Simulation summary

Sr₂ZrRuO₆ (P4/mmm), P4/mmm symmetry prior to optimization / HSE / theoretical band-gap energy: 0.00 eV